r2SCAN+rVV10 run on clean monoclinic ZrO2(-111) slab, surface O atom (bonded to Zr, and to C of the adsorbate; 0.5 Å above the adsorbate-free surface's top heavy atom) beside reacted CF2 (split into CF (on O and Zr) and F (on Zr)), coverage 0.75 per nm² (remark: other products may be lower) finished: length of the O–Zr bond = 2.29 angstrom, substrate–adsorbate bond distance d(O–C) = 1.23 angstrom